First-principles data

[rVV10] W3MoS3Se5 [P3m1], +2% biaxial strain in the (0001) plane: mean atomic volume = 21 Å3/atom